First-principles data

Q: What does PW6B95-D3(BJ)//ωB97X-D3(BJ) give for an intermediate of the gas-phase oxidative addition Pt(acac)2 + CH4 → PtH(acac)2(CH3) (singlet, with both the old and the new bonds; acac: acetylacetonate) (remark: not checked against measurements)?
A: The enthalpy at 298 K relative to the separated reactants is 154.3 kJ/mol.